First-principles data

WCo3 (Pm-3n, cubic), spins alternating (111) planes by HSE06 => net magnetic moment μ 0.00 Bohr magnetons per atom
Eu2CuAu3Si4 (C222, orthorhombic) by PBEsol => net magnetic moment μ 1.35 Bohr magnetons per atom
Rh6CuNiAl4 (I4/mmm), +2.4% biaxial strain in the (001) plane, other dimensions held by PBEsol => net magnetic moment μ 0.13 Bohr magnetons per atom
Mn4AgC2As (P-6m2, hexagonal) by r2SCAN => net magnetic moment μ 1.25 Bohr magnetons per atom
TiV3O8 (Pm, monoclinic), +3.6% shear strain between [100] and [010] by HSEsol => net magnetic moment μ 0.25 Bohr magnetons per atom
Sc4TiTe3 (Pm-3m, cubic) by WC (remark: doubtful) => net magnetic moment μ 0.19 Bohr magnetons per atom
NaSr2Fe2N3 (C2/c), -4.5% uniaxial strain along [100] by PBEsol => net magnetic moment μ 0.00 Bohr magnetons per atom
DyAgCu4 (F-43m, cubic), +2% biaxial strain in the (111) plane, other dimensions held by PBEsol => net magnetic moment μ 0.81 Bohr magnetons per atom [measured: unstrained DyAgCu4 (AuBe5 type, F-43m): saturation moment per atom = 1.47 μB (polycrystal, 4.2 K, extrapolated to infinite field, Faraday magnetization)]
RbReF6 (R-3, rhombohedral), on the lattice of CsReF6 by r2SCAN => net magnetic moment μ 0.25 Bohr magnetons per atom
CmCl3 (P63/m, hexagonal), +3.6% shear strain between [11-20] and [1-100] by PBEsol+U => net magnetic moment μ 1.75 Bohr magnetons per atom
CrOCl, sheet by PBEsol+U => net magnetic moment μ 1.00 Bohr magnetons per atom
Co2NiSn (P4/mmm, tetragonal) by LDA => net magnetic moment μ 0.50 Bohr magnetons per atom